compound  space group  system  functional  remark  result
AlPd  P2₁3  Pd self-interstitial (Pdᵢ)  RPBE + transition-state theory with r2SCAN vibrations  the same calculation in r2SCAN missed its lab check on diffusion in compounds  log10 of the defect's own diffusion coefficient in cm²/s at 300 °C -8.0
Mo(N(CH₃)₂)3 surface species on the Si-terminated (110) face of Mo₃Si  -  -  rev-vdW-DF2  this method missed its lab check  formation energy (against Mo(s), CH4(g), NH3(g) and H2(g)) 3.78 eV
gaseous GaI3  -  name: gallium triiodide  PBE0-D3(BJ)//ωB97X-D3(BJ)  -  vertical ionization energy 9.22 eV
gaseous Ir(MeCp)(cod)  -  10 Pa in 100 Pa of N2, cod: 1,5-cyclooctadiene  unimolecular rate theory on PBE0-D3(BJ)  the same calculation in ωB97M-V missed its lab check on main-group rates; faster routes may be missing  log10 of the total one-step unimolecular decomposition rate in s⁻¹ (100 °C) -31.8; log10 of the total one-step unimolecular decomposition rate in s⁻¹ (200 °C) -21.4; log10 of the total one-step unimolecular decomposition rate in s⁻¹ (300 °C) -15.3; log10 of the total one-step unimolecular decomposition rate in s⁻¹ (400 °C) -10.9; temperature at which the total one-step unimolecular decomposition rate reaches 0.01 s⁻¹ 720 °C
barium-doped tetragonal HfO₂ (space group P42/nmc) with Ba on 3.12% of its cation sites and compensating vacancies on 1.56% of its O sites  -  clamped to the polar phase's (001) plane at +2% biaxial strain, in its own lowest orientation, one quasi-random Hf31BaO63 cell  PBEsol  not checked against measurements; the tetragonal cell is distorted, and is tetragonal only on average  calculated band gap (counting any defect levels) 4.03 eV
4H-SiC(0001) covered with H  -  reaction NH3(g) + H* → NH2* + H2(g) (exchange with a surface group; the two bonds swap partners) at a surface Si atom, 0.98 nm² cell  transition-state theory on RPBE//r2SCAN+rVV10  not checked against measurements  log10 of the rate of crossing the barrier in s⁻¹ (from the gas at 1 Torr, per free site, 1100 °C) -4.8; log10 of the rate of crossing the barrier in s⁻¹ (from the gas at 1 Torr, per free site, 1350 °C) -3.6; log10 of the rate of crossing the barrier in s⁻¹ (from the gas at 1 Torr, per free site, 1600 °C) -2.7
gas-phase ion-pair formation e⁻ + LaCl2(NMe2) → LaCl2⁺ + NMe2⁻ + e⁻  -  -  B2GP-PLYP-D3(BJ)//ωB97X-D3(BJ)  not checked against measurements  thermochemical threshold energy at 0 K 9.22 eV
the gas-phase ligand exchange Rh(CH2CHCH2)(CO)2 + Si2H6 → RhH(CO)2 + CH2CHCH2SiH2SiH3  -  -  transition-state theory with Eckart tunneling on r2SCAN-D4//ωB97X-D3(BJ)  not checked against measurements; a lower saddle may exist  log10 of the rate constant in cm³ molecule⁻¹ s⁻¹ (100 °C, high-pressure limit) -25.3; log10 of the rate constant in cm³ molecule⁻¹ s⁻¹ (200 °C, high-pressure limit) -21.4; log10 of the rate constant in cm³ molecule⁻¹ s⁻¹ (300 °C, high-pressure limit) -19.4; log10 of the rate constant in cm³ molecule⁻¹ s⁻¹ (400 °C, high-pressure limit) -18.5
AuGa₂  Fm3̄m  averaged over orientations, single crystal with fully diffuse surfaces  RPBE + a Boltzmann size-effect model  not checked against measurements; its bulk resistivity comes from a calculation that missed its lab check  thin-film resistivity at 295 K (5 nm thick) 21.9 μΩ cm; thin-film resistivity at 295 K (10 nm thick) 16.9 μΩ cm; thin-film resistivity at 295 K (20 nm thick) 14.2 μΩ cm; thin-film resistivity at 295 K (50 nm thick) 12.7 μΩ cm
interstitial N in a stack of amorphous HfO2 between Ti3AlC(001) electrodes  -  in the electrode's outer plane at interface 1, 7.2×10¹³ per cm²  HSE06  one site in one model; run without spin; not checked against measurements  formation energy at the electrode's Fermi level (against N2 molecules) -2.83 eV
hydroxylated anatase TiO₂(001), with 4.7 terminal OH per nm²  -  etch step *Ti + *OH + HF(g) + HF(g) → *Ti-F + HF(g) + H2O(g) (HF turning OH into H2O, with a second HF as the proton's relay), 1.28 nm² cell  r2SCAN+rVV10  -  Bader charge of the reacting O atom at the transition state -1.22 e
the gas-phase dissociation MoPhF5 → MoPhF4 + F  -  -  ωB97M-V//ωB97X-D3(BJ)  not checked against measurements  bond dissociation energy at 0 K 2.89 eV
adsorbate-free W (110) facet  -  O atom (bonded to C, and to W of the surface) of intact adsorbed tricarbonyl(2,3-dimethylbutadiene)ruthenium, coverage 0.88 per nm²  PBEsol ΔSCF on r2SCAN+rVV10 geometries  not checked against measurements; at best metastable, as a reacted form is lower  core-level O 1s binding-energy shift (relative to O bonded to C in gaseous Ru(dmbd)(CO)3, after adding the adsorbate-free surface's work function) -3.34 eV
interstitial C at the (112)[1-10] symmetric tilt grain boundary in θ-CuAl2  -  1.21 solute atoms per nm²  PBEsol  not checked against measurements; may include another fault beside the boundary; a lower structure may exist  segregation energy from the same sort of site in bulk CuAl2 (negative if bound) (most stable site) -0.31 eV
reaction of H₃PO₄ with the arsenic-doped oxide model cluster Si(OH)₃-OAs(OH)₂ in water that breaks the Si–O bond  -  3 further explicit waters, etchant at 1 mol/L, associative path  r2SCAN-D4/SMD//B3LYP-D4  this method missed its lab check  Gibbs energy of the reactant complex relative to the separated reactants (25 °C) 2.3 kJ/mol; Gibbs energy of the first transition state relative to the separated reactants (Si-O forms, 25 °C) 52.5 kJ/mol; Gibbs energy of the first intermediate relative to the separated reactants (adduct, 25 °C) 42.1 kJ/mol; Gibbs energy of the second intermediate relative to the separated reactants (adduct, 25 °C) 50.3 kJ/mol; Gibbs energy of the third transition state relative to the separated reactants (Si-O breaks, 25 °C) 57.5 kJ/mol; Gibbs energy of the product complex relative to the separated reactants (25 °C) 1.7 kJ/mol
Sc/F co-substituted tetragonal HfO₂ of space group P42/nmc, with Sc on 12.5% of cation sites and F on 6.25% of anion sites  -  stress-free, one quasi-random Hf28Sc4O60F4 cell  HSE06  not checked against measurements; the tetragonal cell is distorted, and is tetragonal only on average  calculated band gap (counting any defect levels) 6.15 eV
gaseous SnH3I  -  name: trihydridoiodotin  ωB97M-V//ωB97X-D3(BJ)  not checked against measurements; probably a little low, as the bonds to iodine come out too short  anion vertical detachment energy 2.18 eV
CO/fluorinated m-ZrO₂(1̄11) (18.0 F nm⁻²)  -  coverage 0.75 per nm², intact  RPBE-D3//r2SCAN+rVV10  not checked against measurements; the surface is metastable, as it has a lower form  adsorption energy (negative if bound) -0.11 eV
calcium-doped tetragonal Hf₀.₅Zr₀.₅O₂ (space group P42/nmc) with Ca on 3.12% of its cation sites and compensating vacancies on 1.56% of its O sites  -  clamped to the polar phase's (001) plane at -3% biaxial strain, in its own lowest orientation, one quasi-random Zr16Hf15CaO63 cell  r2SCAN  not checked against measurements  shortest edge of the pseudocubic cell 4.904 Å; middle edge of the pseudocubic cell 5.111 Å; longest edge of the pseudocubic cell 5.253 Å
Si₂Ta  P6₂22  off-center substitutional N at the Ta site  r2SCAN  another form has nearly the same energy  relaxation volume (243-site supercell) 1.1 Å³; distance from the defect atom to the nearest Si atom 1.72 Å; displacement of the N defect atom from the center of its site 1.42 Å; Bader charge of the N defect atom -2.13 e
amorphous In-Ga oxide (In:Ga = 2:1)  -  Ga atom (bonded to 4 O; 2.93 Å from the defect) at an O vacancy holding two H (charge +2; as one H on metal and a hydroxyl; the missing O was bonded to 3 In and 1 Ga; nearest metals In at 2.1 Å, Ga at 2.1 Å, In at 2.4 Å, In at 2.6 Å and In at 3.3 Å)  r2SCAN  such values missed their lab check; a learned potential made the glass  quadrupole coupling C_Q of ⁷¹Ga 17.1 MHz; field-gradient asymmetry η 0.63
Os2Al3  I4/mmm  Os-Al divacancy  RPBE  not checked against measurements; uses lower magnetic states in which it wasn't relaxed  binding energy (positive if they attract) (Al vacancy and Os vacancy) 0.82 eV
amorphous MoO₃, OH coverage 4.1 nm⁻² (native MoOx model)  -  reaction Mo(NtBu)2(NMe2)2 → Mo(NtBu)2(NMe2)* + NMe2* (Mo(NtBu)2(NMe2)2 = bis(tert-butylimido)bis(dimethylamido)molybdenum), 1.46 nm² cell, gas at 10 Pa  transition-state theory on optB88-vdW//r2SCAN+rVV10  r2SCAN+rVV10 missed its lab check on sticking probabilities; an electron probably moves on adsorption; from a constrained structure, not a true saddle; its electronic state is in doubt; one patch of a glass that a learned potential made; the adsorbed molecule is an ion; the product can fall back, so it assumes a further step that takes 1 s; with estimated vibrations  log10 of the net rate per site in s⁻¹, ignoring competing reactions (150 °C) -0.5; log10 of the net rate per site in s⁻¹, ignoring competing reactions (250 °C) -1.3; log10 of the net rate per site in s⁻¹, ignoring competing reactions (350 °C) -3.9; log10 of the net rate per site in s⁻¹, ignoring competing reactions (450 °C) -6.1
polar orthorhombic (Pca21) ZrO2 with Gd on 3.12% of the cation sites, Sc on 3.12% of the cation sites and compensating vacancies on 1.56% of the O sites  -  stress-free, one quasi-random Zr30GdScO63 cell  PBEsol  not checked against measurements  Hill bulk modulus 204 GPa; Hill shear modulus 96 GPa